Computed values

We ran PBEsol on MnFe$_{4}$Pd$_{5}$ [P2/m] (on the lattice of MnFe4Ni5) and found that its mean distance to the nearest neighbour is 2.457 Å and its mean distance from the Pd site to its 12 nearest neighbours is 2.475 Å.